## Ag2 Cs3 Cu1 F9 [C2/m, No. 12]
r2SCAN+U results
net magnetization: 0.0 μB/atom

## Al1 N2 Ti1 [P4/mmm, No. 123]
r²SCAN results
reflection dip wavelength λ_dip: 520 nm
dip reflectance: 5 %

## BiInS2 [P21/m]
r2SCAN+rVV10 results
density of states at the Fermi level: 0.010 per eV per atom

## La1 Ni1 P1 Rh1 Sb1 [P4/nmm, No. 129]
HSE results
computed Eg: 0.0 eV

## K3Gd(PO4)2 [P21/m]
r²SCAN results
second-order elastic constant C11: 93.5 GPa
second-order elastic constant C12: 25.0 GPa
second-order elastic constant C13: 33.4 GPa
second-order elastic constant C22: 114 GPa
second-order elastic constant C23: 40.1 GPa
second-order elastic constant C33: 147 GPa

## Ru5 Sc2 Si3 [Cmc2_1, No. 36]
r²SCAN results
average QTAIM charge of Sc: 1.59 e
average QTAIM charge of Ru: -0.87 e
average QTAIM charge of Si: 0.39 e

## Au9 Y1 Zn3 [C2/m, No. 12]
r²SCAN results
L*: 87
redness (a*): 1
color parameter b*: 10
chroma C*: 10

## Ga5 Ir1 Mg1 [P4/mmm, No. 123]
r²SCAN results
reflection dip wavelength λ_dip: 690 nm
dip reflectance: 60 %

## LiPd2Sn2 [P-3m1]
r²SCAN results
electric field gradient (EFG) Vzz at lithium nuclei: 0.14 ×10²¹ V/m²
asymmetry parameter of the electric field gradient at Li: 0.00
Li quadrupolar coupling magnitude: 0.134 MHz
highest NQR transition frequency for Li: 0.067 MHz
electric field gradient (EFG) Vzz at tin nuclei: -13.5 ×10²¹ V/m²
asymmetry parameter of the electric field gradient at Sn: 0.00

## Ga1 Mn1 Ru1 Ti1 [F-43m, No. 216]
r²SCAN results
V/N: 14 Å³/atom

## Fe1 Ir2 Si1 [P4/mmm, No. 123]
r²SCAN results
product of resistivity and electron mean free path along the least favourable axis: 83.8 ×10⁻¹⁶ Ω m²

## B2 Co1 La1 Ru1 [I-4m2, No. 119]
r²SCAN results
elastic shear modulus: 67.3 GPa
E: 173 GPa
Poisson ratio (ν): 0.28
mass density: 7.30 g/cm3
hydrostatic bulk modulus: 128 GPa
universal anisotropy index (5G_V/GR + KV/KR − 6): 1.4

## In1 Pd3 Pt2 [P2_1/m, No. 11]
r²SCAN results
unscreened Drude plasma frequency ħω_p: 4.42 eV
minimum principal-axis bare plasma energy ħω_p,min: 4.14 eV
Q_LSP (−ε′/ε″) at 633 nm: 0.59
αs (opaque sample): 31 %
VLT (10 nm film): 24 %
spectral width of the hyperbolic regime: 0.00 eV

## Au1 Co2 Zn3 [Cmmm, No. 65]
r²SCAN results
fractional change in magnetic moment per fractional change in volume: 0.73
hydrostatic bulk modulus: 143 GPa

## GaAl(BO3)2 [R-3]
HSE results
computed smallest valence-to-conduction band separation at the same k-point: 7.06 eV
computed Eg^SOC: 7.05 eV

## AuGe5Se4 [I4/mmm]
r²SCAN results
enthalpy of formation: -0.1 eV/atom

## KPO2F2 (potassium difluorophosphate) [Pnma, No. 62]
r²SCAN results
nearest-neighbour P–O distance: 1.48 Å
nearest-neighbour P–F distance: 1.57 Å
nearest-neighbour K–O distance: 2.72 Å

## pyrite-type lead dioxide
HSE results
computed Eg^SOC: 0.00 eV
experiment: PbO2 (β, P42/mnm): optical gap = 1.7 eV

## Mg3 Pt4 Ta1 [P4/mmm, No. 123]
r²SCAN results
V/N: 16 Å³/atom

## Ni3 Pd1 Y4 [Pmm2, No. 25]
r²SCAN results
electric field gradient (EFG) Vzz at palladium nuclei: 6.44 ×10²¹ V/m²
asymmetry parameter of the electric field gradient at Pd: 0.73
Pd quadrupolar coupling magnitude: 103 MHz
highest NQR transition frequency for Pd: 28.5 MHz

## CuAgZn2 [I-4m2]
r²SCAN results
R at λ = 450 nm: 61 %
R at λ = 550 nm: 72 %
R at λ = 633 nm: 74 %
R at λ = 650 nm: 75 %

## Dy2 Er1 Rb3 S6 [C2/m, No. 12]
r2SCAN+rVV10 shifted to the HSE06 gap results
static index of refraction (electronic only): 2.15
ε∞: 4.62
index of refraction at 589 nm: 2.25
Δn(λ → ∞): 0.084
Δn at 589 nm: 0.106
Abbe's number: 16

## In1 Ir2 Mg8 [C2/m, No. 12]
r²SCAN results
second-order elastic constant C44: 16.9 GPa
second-order elastic constant C55: 23.8 GPa
second-order elastic constant C66: 5.5 GPa
second-order elastic constant C15: -8.6 GPa
second-order elastic constant C25: 8.2 GPa
second-order elastic constant C35: -1.8 GPa

## Al2 Ba3 P4 [C2/c, No. 15]
r2SCAN+rVV10 shifted to the HSE06 gap results
n (λ = 589 nm, E at 22° to c): 3.23
refractive index nb at 589 nm: 3.40
index of refraction at 589 nm along a principal axis tilted 17° from a: 3.49

## Pd3 Si4 Y2 Zn1 [P-4m2, No. 115]
r²SCAN results
400–700 nm absorption cross section per volume of a sphere in water in the small-particle limit: 18 μm²/μm³
700–1350 nm absorption cross section per volume of a sphere in water in the small-particle limit: 8.2 μm²/μm³

## Ce1 Ge2 Ru2 [I4/mmm, No. 139]
r²SCAN results
average Bader volume per Ce atom: 20.2 Å³
average Bader volume per Ru atom: 18.7 Å³
average Bader volume per Ge atom: 16.8 Å³

## Br8 K3 Mn1 Tl3 [R-3m, No. 166]
r2SCAN+U+rVV10 results
magnitude of ms(Mn) with SOC: 4.60 μ_B
total spin moment M_spin with spin–orbit coupling (SOC): 5.00 μB per formula unit

## Ca2 O4 Pt1 [Pbam, No. 55]
r²SCAN results
electron effective mass me* along the c direction: 0.74 m0
electron effective mass me* along the a direction: 1.3 m0
electron effective mass me* along the b direction: 3.2 m0

## Ca3 Ce1 N6 Pu2 [C2/m, No. 12]
r²SCAN results
net magnetization: 0.7 μB/atom

## B2 Ir1 Rh1 Y1 [I-4m2, No. 119]
r²SCAN results
electric field gradient (EFG) Vzz at yttrium nuclei: -9.65 ×10²¹ V/m²
asymmetry parameter of the electric field gradient at Y: 0.00
electric field gradient (EFG) Vzz at rhodium nuclei: 7.76 ×10²¹ V/m²
asymmetry parameter of the electric field gradient at Rh: 0.00
electric field gradient (EFG) Vzz at boron nuclei: 0.90 ×10²¹ V/m²
asymmetry parameter of the electric field gradient at B: 0.35

## KUVO6 [P21/c]
r²SCAN results
average Bader volume per K atom: 21.2 Å³
average Bader volume per U atom: 14.1 Å³
average Bader volume per V atom: 7.1 Å³
average Bader volume per O atom: 16.6 Å³

## beta-magnesium molybdate [C2/m, No. 12]
r²SCAN results
second-order elastic constant C44: 16.1 GPa
second-order elastic constant C55: 33.7 GPa
second-order elastic constant C66: 51.3 GPa
second-order elastic constant C15: -13.1 GPa
second-order elastic constant C25: -6.3 GPa
second-order elastic constant C35: -17.0 GPa